According to r²SCAN+rVV10, Pr2C24Br5 (C2/m) (remark: 4f moments left out) has a net magnetic moment of 0.00 μB/atom.

At the r²SCAN+rVV10 level, cadmium fluoride (P4₂/mnm, #136) shows a net magnetic moment of 0.00 μB/atom.

According to r²SCAN+rVV10, Nb2Mo3O14 (Cm) has a net magnetic moment of 0.00 μB/atom.

According to r²SCAN, CdHgMg₂S₄ (I4̄2m, #121) has a net magnetic moment of 0.00 μB/atom.

According to r²SCAN, vanadium diboride (R3̄m, #166) has a net magnetic moment of 0.00 μB/atom.

At the r²SCAN+rVV10 level, In₂Mg₅Li₂O₉ (C2/m, #12) shows a net magnetic moment of 0.00 μB/atom.

At the r²SCAN+rVV10 level, Mg₄Te₃Se (I4̄2m, #121) shows a net magnetic moment of 0.00 μB/atom.

According to r²SCAN, La₂Si (I4/mcm, #140) has a net magnetic moment of 0.00 μB/atom.

At the HSE06+D3 level, Mo₁₂PtS₂₄ (P3m1, #156) shows a net magnetic moment of 0.00 μB/atom.

According to r²SCAN, SrPbYTaO6 (R3) has a net magnetic moment of 0.00 μB/atom.

At the r²SCAN level, BaCd4Al12S21 (Fmm2) shows a net magnetic moment of 0.00 μB/atom.

According to r²SCAN+rVV10, BiIn₂ (P6₃/mmc, #194) has a net magnetic moment of 0.00 μB/atom.